DFT results

Q: What does hybrid DFT (HSE06) give for P_Te in cesium telluride (CsTe) in Pbam, orthorhombic (1 of 16 replaced)?
A: The cell length a is 6.307 angstrom, the unit-cell edge length b is 11.79 angstrom, the unit-cell parameter c is 4.993 angstrom, the mean dopant–nearest-neighbour distance is 2.462 angstrom and the volumetric strain based on volume per atom is -0.602 %.

Task: estimate the DFT (PBEsol) result for titanium chromium aluminum nitride (Ti4CrAlN2) in P-6m2, hexagonal.
Answer: cell length a 2.933 angstrom and unit-cell parameter c 13.42 angstrom

Task: estimate the DFT (r2SCAN) result for Pb_Cu in copper indium telluride (CuInTe2) in I-42d, tetragonal (1 of 8 replaced) (remark: doubtful: the k-mesh, or the interpolation on it, may be too coarse).
Answer: cell length a 6.367 angstrom and unit-cell parameter c 12.59 angstrom

Q: What does DFT (r2SCAN) give for Ca_Y in yttrium vanadium oxide (YVO4) in Cmcm, orthorhombic (12.5% Ca doping)?
A: The cell length a is 5.765 angstrom, the unit-cell edge length b is 8.667 angstrom, the unit-cell parameter c is 7.204 angstrom, the ⟨dNN⟩ (dopant site, 6-fold coordination) is 2.359 angstrom and the volumetric strain based on volume per atom is 0.582 %.